DFT results

| crystal | space group | system | theory | remark | result |
|---|---|---|---|---|---|
| film of cubic CaS(100) on orthorhombic CsS(101) | - | - | r2SCAN+rVV10 | - | separation work 0.261 J/m²; shortest nearest-neighbour distance across the interface 3.02 Å; interface dipole 1.98 eV |
| film of tetragonal MoSi2(001) on orthorhombic SrSnO3(001) | - | - | r2SCAN+rVV10 | this method failed a lab check: work of separation | separation work 2.65 J/m² |
| film of cubic AlP(110) on hexagonal GaN(11-20) | - | - | r2SCAN+rVV10 | - | separation work 1.67 J/m²; shortest nearest-neighbour distance across the interface 1.79 Å; interface dipole 0.704 eV |
| film of Rh2Si on InAs(110) | - | - | r2SCAN meta-GGA | - | interface energy E_int 0.983 J/m² |
| film of tetragonal YSi2(103) on cubic CaO(100), coincidence cell 2 | - | - | r2SCAN+rVV10 | this method failed a lab check: work of separation | separation work 0.804 J/m² |
| film of hexagonal Zr5Ge3(0001) on trigonal La2O3(0001) | - | - | r2SCAN+rVV10 | this method failed a lab check: work of separation | separation work 1.71 J/m² |
| film of hexagonal PdTe(10-10) on cubic ZnGa2O4(110) | - | - | r2SCAN+rVV10 | - | shortest nearest-neighbour distance across the interface 2.05 Å; interface dipole -0.776 eV |
| Rh3InSn | R-3m | (02-21) surface | r2SCAN meta-GGA | - | specific surface energy 1.32 J/m² |
| film of delafossite PtCoO2(0001) on cubic CaO(100) | - | - | r2SCAN+rVV10 | - | shortest nearest-neighbour distance across the interface 2.22 Å; interface dipole 3.58 eV |
| cubic SrO(100)/rhombohedral LiCoO2(10-14) heterojunction | - | - | r2SCAN+rVV10 with HSE06 band edges | - | barrier height for holes going from SrO to LiCoO2 0.473 eV; barrier height for electrons going from LiCoO2 to SrO 0.995 eV |
| Sr2SiB2O7 | P-421m, No. 113 | - | r2SCAN meta-GGA | - | volume 11.1 Å³/atom |
| film of TaN(10-11) (P-62m) on rhombohedral CdCN2(01-12) | - | - | r2SCAN+rVV10 | this method failed a lab check: work of separation | separation work 1.75 J/m² |